Within r2SCAN molecular dynamics, the recoil ejection of ZnF from the surface of initially bare amorphous InGaZnO4, then modified (O replaced by 2 F: 3.4 per nm²) (kick along the outward normal to the group ZnF as a whole with ligands that it shared with its neighbours, which has 2 Zn-O, 2 Zn-F and 1 F-Ga bonds to the surface and whose Zn lies 1.20 Å below the highest atom, 1.16 nm² cell at 0 K) (remark: not checked against measurements; may be off, as the trajectory didn't conserve energy well; a learned potential made the glass) is found to have an outward kinetic energy left to the ZnF2 once it has escaped (estimated after a recoil of 7.585 eV) of 0.29 eV.